DFT results

YFe2Ge2 [I4/mmm]; vdW-DF-cx (remark: doubtful: it relaxed to a cell whose proportions differ from the given one's by over 8%); net magnetization 0.19 μ_B/atom
SnCdPb$_{2}$Se$_{4}$ [R3m, #160]; r²SCAN (remark: doubtful); CBM effective mass 0.16 m0